DFT results

- hexagonal Ru (space group P6₃/mmc), platinum solute on a ruthenium site at an edge ⟨a⟩ dislocation on the basal plane, Burgers vector b = 1/3⟨11-20⟩, dislocation line ∥ ⟨1-100⟩, glide plane (0001), defect spacing along the line 9.3 Å: GGA-PBEsol nearest-neighbor distance of Pt in the bulk 2.66 Å, Löwdin atomic charge on Pt (bulk) 0.37 e